DFT results

Q: What does transition-state theory on HSE06-D3(BJ)//r²SCAN+rVV10 give for the etch step (*Si)3SiCl + H2O(g) → (*Si)3Si(OH) + HCl(g) (H2O replacing Cl) on Si(111), with one Cl on each top Si atom (1.15 nm² cell) (remark: r2SCAN+rVV10 missed its lab check on barriers)?
A: The log10 of the reaction rate per free site in s⁻¹ from the gas phase at 1 Torr and 25 °C is -16.5, the log10 of the reaction rate per free site in s⁻¹ from the gas phase at 1 Torr and 250 °C is -8.8 and the log10 of the reaction rate per free site in s⁻¹ from the gas phase at 1 Torr and 600 °C is -4.6.

Q: What does transition-state theory on HSE06-D3(BJ)//r²SCAN+rVV10 give for the reaction O-La(iPrCp)2* + O3 → O-La(iPrCp)(iPrCpO3)* (oxidant's insertion; following O-H* + La(iPrCp)3 → O-La(iPrCp)2* + iPrCpH; the grafted La is bonded to two O and two OH of the surface) on α-cristobalite SiO₂(101) surface with a single-silanol density of 4.9 nm⁻² (1.63 nm² cell) (remark: not checked against measurements; a barrierless path may exist; a higher saddle may lie on the way; its electronic state is in doubt; one determinant describes ozone poorly; the reference surface relaxed to a lower form)?
A: The log10 of the reaction rate per free site in s⁻¹ from the gas at 1 Torr and 100 °C is -4.6, the log10 of the reaction rate per free site in s⁻¹ from the gas at 1 Torr and 200 °C is -3.4, the log10 of the reaction rate per free site in s⁻¹ from the gas at 1 Torr and 300 °C is -2.5 and the log10 of the reaction rate per free site in s⁻¹ from the gas at 1 Torr and 400 °C is -1.9.